Compound & Space group & Functional & Effective magnetic moment of the free f ion at 300 K [μ_B] \\
\hline
TbSnO3Cl & No. 12 & the free ion's multiplets & 9.7 \\
SmThN2 & No. 166 & the free ion's multiplets & 1.6 \\